Crystal & Space group & Case & Functional & off-diagonal fraction of the phonon thermal conductivity at 300 K in an r2SCAN+U BTE calculation with the mass of one atomic species changed [%] & Four-phonon scattering fraction for heat-carrying phonons at 300 K (BTE, r2SCAN+U, one element's mass changed) [%] & Mean free path Λ$_{50}$ at which the normalised cumulative κ$_{lat}$ reaches 0.5 (r²SCAN+U BTE, one element's mass modified, T = 300 K) [nm] & Lattice thermal conductivity along the a axis at 300 K from the Boltzmann transport equation using r²SCAN+U, with the mass of one element altered [W/(m·K)] & Lattice thermal conductivity along the b axis at 300 K (BTE, r2SCAN+U) with the atomic mass of one element modified [W/(m·K)] & Lattice thermal conductivity along the c axis at 300 K (BTE, r2SCAN+U, one element's mass altered) [W/(m·K)] \\
\hline
rhodium orthovanadate & #63 & temperature: 300, grain: 50, mass of: Rh, mass: 204.0 & Boltzmann equation in r2SCAN+U, with Rh's mass set to 204 & 0.35 & 3.8 & 187.0 & 29.54 & 28.86 & 47.56 \\